* β-Ga2O3, Fe–Mg defect pair (Fe_Ga–Mg_Ga), charge +1, spin 3/2, on the Ga site with 6 O at a mean 2.00 Å and the Ga site with 6 O at a mean 2.00 Å, about C1 symmetry, nucleus: Ga with 6 O at 1.92 to 2.12 Å, 3.09 Å from the atom with the most spin: r2SCAN on HSE06 geometries (remark: the ground state is unsure; the isotropic part lacks core polarization; in a test radical the isotropic part was over 25% off the all-electron value) isotropic hyperfine parameter a(⁶⁹Ga) 5.06 MHz, ⁶⁹Ga anisotropic hyperfine parameter b (A∥ = a + 2b) 1.01 MHz
* gallium nitride (GaN), F–Mg defect pair (F_N–Mg_Ga), charge 0, spin 1/2, about C1 symmetry, nucleus: Ga with 4 N at 1.94 to 1.95 Å, 3.15 Å from the atom with the most spin: DD-PBE0 on HSE06 geometries (remark: this charge is never the stable one; the isotropic part lacks core polarization) isotropic hyperfine parameter a(⁶⁹Ga) 73.1 MHz, ⁶⁹Ga anisotropic hyperfine parameter b (A∥ = a + 2b) 3.18 MHz